DFT results

## α-cristobalite SiO2(101) with a single-silanol density of 4.9 nm⁻², band of the rock of CH3 bonded to N (mixed with the antisymmetric deformation of CH3 bonded to N; N-C stretch of CH3 bonded to N; the highest in wavenumber of 3 such; one mode per cell) at the reacting site after the step O-Hf(C5H5)(NMe2)2* → O-HfH(C5H5)(NMe2)* + MeN=CH2 (earlier: HfCp(NMe2)3 binds at O-H and loses NMe2 as HNMe2), cell area 1.6 nm²
rev-vdW-DF2 results
remark: not checked against measurements; the product may have lower forms
IR intensity per cell with the field normal to the surface: 7.4 km/mol

## otherwise H-covered Si(001)-2×1, band of the antisymmetric Si-H stretch of SiH3 bonded to Ge (4 modes per cell) at the reacting site after the step Si2H6(g) → SiH3* + SiH3* (at neighbouring atoms of two dimers in one row (bare Ge and bare Ge)), 2.4 nm² cell
r2SCAN+rVV10 results
remark: not checked against measurements; this method's intensities are noisy on Si and Ge, and weak ones by twofold or more; the product may have lower forms
IR intensity per cell with the field normal to the surface: 27 km/mol

## β-Si3N4(0001) with 6.0 NH2 and 6.0 NH per nm², band of the symmetric C-H stretch of CH3 bonded to Si (3 modes per cell) at the reacting site after the step N-H* + SiMe3Cl → N-SiMe3* + HCl, 1.5 nm² cell
DFT (PBEsol) results
remark: not checked against measurements; the product may have lower forms; rough, from few k-points
infrared intensity per cell, sum of the two in-plane polarizations: 22 km/mol

## AlN(10-10), with one NH2 on each top Al and one H on each top N, band of the wag of NH2 bonded to Al (mixed with the torsion of NH2 bonded to Al; 5 modes per cell) at the reacting site before the step N-H* + HfCl4 → N-HfCl3* + HCl, 0.9 nm² cell
HSE06-D3(BJ) results
remark: not checked against measurements; less sure, as it couples to atoms that were held
IR intensity per cell with the field normal to the surface: 0.6 km/mol